In the lab, Mg0.5Zn0.5O (alloy) shows a band gap of 4.5 eV (film). With MS1, we obtain for ZnMgO2 (space group C2/m, no. 12) (+3% equibiaxial strain in (001)) a computed E_g of 2.13 eV. With HSE06+D3(BJ), we obtain for C18H4Cl4As4S4 (space group P-1, no. 2) (at 2 gigapascals) a computed E_g of 1.46 eV. With vdW-DF2, we obtain for Al3Zn2NiY3 (space group P-62m, no. 189) (under uniaxial strain of -1% in the [0001] direction) a computed E_g of 0.00 eV. With mBJ, we obtain for Sr2TeSeV4O16 (space group C2/m, no. 12) (at 6 gigapascals) a computed E_g of 1.37 eV. Calculations on AuPdCa (space group Imma, no. 74) (with the lattice vectors of CaPdCu) with HSE06 yield a computed E_g of 0.00 eV. In experiments on unstrained Cu2ZnGeS4 (stannite, I-42m), the band gap is 2.25 eV (300 K, direct). With PBEsol, we obtain for stannite-type CZGeS (uniaxial ε_[001] = +3%, ε_⊥ = 0) a computed E_g of 0.28 eV. With HSE06, we obtain for scheelite neodymium orthoniobate a computed E_g of 5.34 eV. With AM05, we obtain for Al2InMg2 (space group P2/m, no. 10) a computed E_g of 0.00 eV. With TASK, we obtain for layered lithium niobite a computed E_g of 2.00 eV. With WC, we obtain for GaSc4YN6 (space group P3m1, no. 156) (with the lattice vectors of YSc4InN6) a computed E_g of 0.29 eV. With LAK, we obtain for Ru4SiGe (space group Pmn21, no. 31) a computed E_g of 0.00 eV. With SCAN, we obtain for K2CsI3 (space group P-3m1, no. 164) a computed E_g of 4.37 eV. Calculations on AgYSrSe3 (space group Cmcm, no. 63) (+1% equibiaxial strain in (100)) with HSE06 yield a computed E_g of 2.23 eV. Calculations on Pb3SnTi2O9 (space group Pm) with PBEsol yield a computed E_g of 2.14 eV. With HSE06, we obtain for Co2Ag2In3Sb3 (space group P3m1, no. 156) (uniaxial ε_[1-100] = -3.6%, ε_⊥ = 0) a computed E_g of 0.00 eV. Calculations on CdPbSe2 (space group I-42d, no. 122) with DD-RSH-CAM yield a computed E_g of 2.06 eV. With HSE06, we obtain for FeCr2Te4 (space group C2/m) a computed E_g of 0.00 eV. Calculations on C9H6CrO3 (benchrotrene) (space group P21/m, no. 11) with HSE06+D3 yield a computed E_g of 4.30 eV. Measurements on unstrained HfO2 (monoclinic, P21/c) find a band gap of 5.7 eV. With HSE06, we obtain for HfO2 (hafnium(IV) oxide) (space group Pbcn, no. 60) (under uniaxial strain of +1.5% in the [001] direction) a computed E_g of 6.30 eV. Calculations on Rh2CrCa (space group P4/mmm, no. 123) (at 12 gigapascals) with PBEsol yield a computed E_g of 0.00 eV. With HSE06, we obtain for WK2F6 (space group P-62m, no. 189) a computed E_g of 0.00 eV. Calculations on In3Cs3Sb2 (space group R-3m, no. 166) with PBEsol yield a computed E_g of 0.00 eV. With HSE06, we obtain for TaLu2N3O (space group Immm, no. 71) a computed E_g of 1.21 eV. With BEEF-vdW, we obtain for PtVTiS6 (space group Cm, no. 8) (-1% equibiaxial strain in (010)) a computed E_g of 0.00 eV. Calculations on C6H8As2O4 (space group P21/c, no. 14) with HSE06+D3(BJ) yield a computed E_g of 0.00 eV. Experimentally, CaSi2 (I41/amd) has a band gap of 0 eV (α-ThSi2 type, a metal, no gap). With HISS, we obtain for CaSi2 (calcium disilicide) (space group I41/amd, no. 141) a computed E_g of 0.00 eV. With BEEF-vdW, we obtain for AlZn2Hf5 (space group I4/mmm, no. 139) (with the lattice vectors of Ti5Zn2Al) a computed E_g of 0.00 eV. Calculations on Ru3Te2 (space group R32) with LDA yield a computed E_g of 0.00 eV. Calculations on Sn2Cu2Te3 (space group P21/c, no. 14) (at 2 gigapascals) with PBEsol yield a computed E_g of 0.00 eV. With DD-RSH-CAM, we obtain for Mg4RbAs3 (space group P4/mmm, no. 123) a computed E_g of 1.92 eV. With SCAN, we obtain for AlB5N3Sb3 (space group Amm2, no. 38) a computed E_g of 0.00 eV. Calculations on SnGeSSe3 (space group P3m1) (+1.6% biaxial strain in the (0001) plane) with HSE06+D3 yield a computed E_g of 0.69 eV.